| Crystal | Theory | Remark | Minimum adatom–Pt distance at the TS of the lowest-barrier hop [Å] | Vertical distance above the clean surface's outermost atom at the saddle of the minimum-barrier hop [Å] | Bader charge at the saddle point for the most favorable hop [e] | Magnitude of the Hirshfeld atomic spin population N↑ − N↓ of the adatom at the easiest hop's saddle point [μB] |
|---|---|---|---|---|---|---|
| a single Cu adatom on Pt(111) with a quarter monolayer of I | PBEsol | the added element's arrangement is assumed | 2.49 | -0.24 | 0.35 | 0.00 |